First-principles data

According to PET-MAD-S 1.6 (machine-learned potential), BeCdSeTe (Pmm2) (+1% biaxial strain in the (100) plane) has an energy relative to the unstrained cell of 1.691 meV/atom and a mean in-plane stress, positive in tension of 1.075 GPa. According to PBEsol, CdSiN2 (I-42d) (+2.4% biaxial strain in the (001) plane) has an energy relative to the unstrained cell of 8.224 meV/atom and a mean in-plane stress, positive in tension of 4.608 GPa. At the PBEsol level, TaNb5As2P4 (Imm2) (-3% biaxial strain in the (001) plane, other dimensions held) shows an energy relative to the unstrained cell of 48.25 meV/atom and a mean in-plane stress, positive in tension of -17.15 GPa. At the rSCAN level, Ba2AuSb (Fm-3m) (+1.5% biaxial strain in the (001) plane) shows an energy relative to the unstrained cell of 3.702 meV/atom and a mean in-plane stress, positive in tension of 1.116 GPa. According to r²SCAN, NaLiCdTiO4 (I-4) (-1.5% biaxial strain in the (001) plane) has an energy relative to the unstrained cell of 0.878 meV/atom and a mean in-plane stress, positive in tension of -0.724 GPa. According to r²SCAN, MoTiSiGe3 (C2) (-1.5% biaxial strain in the (010) plane) (remark: doubtful) has an energy relative to the unstrained cell of 7.196 meV/atom. According to SevenNet-0 (machine-learned potential), CsRb3K2As2 (P3m1) (-2% uniaxial strain along [0001]) has an energy relative to the unstrained cell of 0.789 meV/atom and a uniaxial stress, positive in tension of -0.300 GPa. At the optB88-vdW level, rhombohedral BaBiO3 (+1.6% uniaxial strain along [0001]) shows an energy relative to the unstrained cell of 1.749 meV/atom and a uniaxial stress, positive in tension of 1.961 GPa. At the LDA level, CsIF6 (R-3) (+2% biaxial strain in the (10-10) plane, other dimensions held) shows an energy relative to the unstrained cell of 2.373 meV/atom and a mean in-plane stress, positive in tension of 1.091 GPa. At the PET-OMat-S (machine-learned potential) level, CaCu4In (F-43m) (+0.75% uniaxial strain along [001]) shows an energy relative to the unstrained cell of 0.238 meV/atom and a uniaxial stress, positive in tension of 0.619 GPa. According to r²SCAN, In3Al2P3As2 (Imm2) (-2% biaxial strain in the (001) plane) has an energy relative to the unstrained cell of 6.578 meV/atom and a mean in-plane stress, positive in tension of -2.195 GPa. According to r2SCAN+D3(BJ), Li2H6PtO6 (P-3) (-2.25% biaxial strain in the (0001) plane, other dimensions held) has an energy relative to the unstrained cell of 3.473 meV/atom and a mean in-plane stress, positive in tension of -3.638 GPa. At the LDA level, TeSe2 (C2/m) (-1.5% biaxial strain in the (100) plane) shows an energy relative to the unstrained cell of 3.036 meV/atom and a mean in-plane stress, positive in tension of -1.075 GPa. At the SOGGA11 level, B3N2P (Imm2) (+2.4% biaxial strain in the (100) plane) shows an energy relative to the unstrained cell of 19.14 meV/atom and a mean in-plane stress, positive in tension of 16.60 GPa. According to PBEsol, zinc blende ZnS (F-43m) (+3% uniaxial strain along [110], other dimensions held) has an energy relative to the unstrained cell of 6.545 meV/atom and a uniaxial stress, positive in tension of 3.814 GPa. At the vdW-DF level, HfO2 (Pca21) (-3% uniaxial strain along [010]) shows an energy relative to the unstrained cell of 10.03 meV/atom and a uniaxial stress, positive in tension of -8.915 GPa.